At the PET-MAD-S 1.6 (machine-learned potential) level, ordered PbS$_{0.25}$Se$_{0.25}$Te$_{0.5}$ (C2/m) shows a V/N of 31.5 A^3/atom.
At the DFT (r2SCAN) level, ordered Nb$_{0.6}$Ta$_{0.4}$N (Cm) shows a V/N of 10.8 A^3/atom.